Compound & Symmetry & System & Functional & Remark & Result \\
\hline
Ga$_5$InPSb$_5$ & Pmm2 & - & PET-OMat-S (machine-learned potential) & - & cell volume per atom 29.4 Å^3/atom \\
Ta$_2$LiRbO$_6$ & R3m & - & DFT (PBEsol) & - & CBM effective mass 0.58 m_e \\
Mo$_2$W$_2$Nb & Fmmm & +2% biaxial strain in the (100) plane, other dimensions held & DFT (PBE) & - & D(E) averaged from about 0.2 eV below to about 0.2 eV above E$_F$ 0.503 states/eV per atom \\
TiWC2 & R-3m & - & DFT (PBEsol) & - & cell volume per atom 10.0 Å^3/atom \\
LiRhAl2 & Fm-3m & - & PET-OMat-S (machine-learned potential) & - & formation energy from the elements -0.70 eV per atom \\
TiHfLaNaO$_6$ & F-43m & - & DFT (PBEsol) & - & cell volume per atom 12.4 Å^3/atom \\
Zr$_2$CN & P4/mmm & -2.4% biaxial strain in the (001) plane & DFT (PBE) & - & unit-cell edge length a 3.213 Å; c lattice constant 4.700 Å; density 7.136 g/cm^3; ⟨d$_{NN}$⟩ 2.272 Å; min. N–1NN distance 2.272 Å; d$_{max}$ from N to its first coordination shell 2.350 Å \\
NiAs-type nickel monosulfide & - & +3.6% biaxial strain in the (0001) plane & DFT (PBE) & - & out-of-plane strain normal to (0001) -2.878 % \\
Al$_4$GeO$_8$ & C2/m & - & r2SCAN meta-GGA & - & calculated E$_{gap}$ 4.77 eV \\
GaBiO4 & P3121 & +3% biaxial strain in the (0001) plane, other dimensions held & r2SCAN meta-GGA & doubtful & orientationally averaged effective hole mass (harmonic average) 6.680 m_e \\
NbLiSO & P222$_1$ & - & DFT (PBE) & - & cell volume per atom 16.1 Å^3/atom \\
Zn$_5$MgO$_6$ & R3 & +3% biaxial strain in the (10-10) plane & rigid-ion Morse (force field) & - & strain energy per atom 11.12 meV per atom; direction-averaged in-plane stress σ$_{ip}$ (positive for tension) 5.366 GPa \\
lithium orthotantalate & Pmn2$_1$ & +1% uniaxial strain along [001] & r2SCAN meta-GGA & - & unit-cell edge length a 6.492 Å; unit-cell parameter b 5.590 Å; c lattice constant 4.941 Å; density 4.922 g/cm^3; ⟨d$_{NN}$⟩ 1.892 Å; min. Li–1NN distance 1.950 Å \\
HZO & I-4m2 & - & PET-OMat-S (machine-learned potential) & - & cell volume per atom 14.4 Å^3/atom \\
TlSc$_2$ & P6$_3$/mmc & - & PET-MAD-S 1.6 (machine-learned potential) & - & formation energy from the elements -0.35 eV per atom \\
AlYLa$_2$O$_6$ & Amm2 & - & r2SCAN meta-GGA & - & CBM effective mass 0.74 m_e \\